## NaMnH3 (Pm-3m)
DFT-r2SCAN results
largest site-resolved magnetic moment: 3.28 μ_B
saturation magnetization: 0.99 T
modulus of the electron spin polarization P(E_F): 53 %
FM stabilisation energy against the most favourable competing order: 42 meV per magnetic atom

## MgVO3 (Cmcm)
DFT-r2SCAN results
largest site-resolved magnetic moment: 0.68 μ_B
saturation magnetization: 0.00 T
FM stabilisation energy against the most favourable competing order: -31 meV per magnetic atom

## ReMn3C (P4/mmm)
DFT-r2SCAN results
largest site-resolved magnetic moment: 4.08 μ_B
saturation magnetization: 0.39 T
modulus of the electron spin polarization P(E_F): 76 %
FM stabilisation energy against the most favourable competing order: -261 meV per magnetic atom

## NiMnO3 (R3c)
DFT-r2SCAN results
largest site-resolved magnetic moment: 2.44 μ_B
saturation magnetization: 0.25 T
FM stabilisation energy against the most favourable competing order: -69 meV per magnetic atom
measured: NiMnO3 (R-3): ordered moment 2.2 μB (for Mn, neutron diffraction); NiMnO3 (ilmenite, R-3): saturation magnetisation 0.126 T (298 K)